Calculated properties

According to HSE06, CuRbGeF$_6$ in P312, #149 has an effective mass of electrons of 0.61 m_e. At the r2SCAN level, Ni$_8$Co$_4$Fe in C2/m, #12 (under 8 GPa pressure) shows a total magnetic moment per atom of 1.2 μ_B/atom. At the PBEsol level, AlZnY$_2$ in P4/mmm, #123 shows a compression modulus of 68 GPa. At the OFR2 level, Sn$_3$In$_3$Cu$_4$ in P3m1, #156 shows a density of states N(E) averaged over approximately E$_F$ ± 0.2 eV of 0.304 states/eV per atom. At the TPSS level, GaSc$_3$ in I4/mmm, #139 (remark: doubtful: it includes the strain energy of another functional's geometry) shows an enthalpy of formation of -0.3 eV atom⁻¹. According to TASK, Te in R-3, #148 (under 2 GPa pressure) has a calculated band-gap energy of 0.8 eV. In the lab, Te (hexagonal, P3121) at ambient pressure shows a band gap of 0.34 eV. According to HISS, LaGdO3 in P2/c (remark: doubtful) has a m$_h$* (harmonic average over directions) of 1.187 m_e. At the r2SCAN level, NiV in Pmma, #51 shows an enthalpy of formation of -0.2 eV atom⁻¹. According to r2SCAN, Mo$_2$VTiN$_4$ in P3m1, #156 has a density of states N(E) averaged over approximately E$_F$ ± 0.2 eV of 0.459 states/eV per atom. According to HSE06, MoHfS$_2$Te$_2$ in P-6m2, #187 has a density of states N(E) averaged over approximately E$_F$ ± 0.2 eV of 0.432 states/eV per atom. At the MS-PBEl level, Cr$_6$ZrGe$_6$ in P6/mmm, #191 shows a calculated band-gap energy of 0.0 eV. According to r2SCAN, Ce2O2S in P-3m1 (+3% biaxial strain in the (0001) plane) has a total magnetic moment per atom of 0.4 μ_B/atom. At the M11 level, Cd4SSe3TeZn in C2 (+1.6% strain applied along the [010] axis) shows a calculated direct gap E$_g$,dir of 6.524 eV. At the PBEsol level, ZnCd$_2$PbSe$_4$ in Cm, #8 shows an enthalpy of formation of -0.5 eV atom⁻¹. At the HSE06 level, CaLi2Ga in Fm-3m shows a compression modulus of 30 GPa. According to rVV10, C$_{10}$H$_4$N$_2$S$_2$ in P-1, #2 (under 2 GPa pressure) has a m$_h$* (harmonic average over directions) of 1.466 m_e.